Sc6MoO12 in R-3 by PET-OMAD-S (machine-learned potential) -> K_0 169 GPa
Ag1 Au1 O2 Sn1 in C2/c by r²SCAN -> K_0 63 GPa
Pd1 Si1 in C2/m, constrained to the NiSi lattice by PBEsol -> K_0 446 GPa
BaSn3O4 in P-62c by PBEsol -> K_0 42 GPa
Cd3 Ge1 Te4 in Pm-3m by HSE06 -> K_0 53 GPa
Cu3 Fe1 Ta4 in P4/mmm, constrained to the Zr4FeCu3 lattice by SevenNet-0 (machine-learned potential) (remark: doubtful: it relaxed to a cell whose proportions differ from the given one's by over 8%) -> K_0 120 GPa
SnSeO in P31 by PBEsol -> K_0 20 GPa
Hg1 Rb2 Se4 Sn1 in I-42m, constrained to the K2HgSnSe4 lattice by r²SCAN -> K_0 30 GPa
V2Rh3Pt in Cmmm by MACE-MPA-0 (machine-learned potential) -> K_0 237 GPa
Cd1 S3 Se2 Zn4 in I-4m2 by PET-MAD-S 1.6 (machine-learned potential) -> K_0 66 GPa
ScIr2Cd in Fm-3m by PET-MAD-S 1.6 (machine-learned potential) -> K_0 173 GPa
CuNi in Pmma by EAM (force field) -> K_0 128 GPa
Bi2 La2 Ni1 Pd1 in P-6m2 by PBEsol -> K_0 79 GPa
Cl2 Yb1 in Pnnm by HSE06 -> K_0 24 GPa
Hf1 Ir2 Sc1 in Fm-3m by CHGNet 0.3.0 (machine-learned potential) (remark: doubtful: the cell is unstable against strain in DFT) -> K_0 168 GPa
Ga2 Ir3 Ti1 in P4/mmm, at 5 gigapascals by r²SCAN -> K_0 272 GPa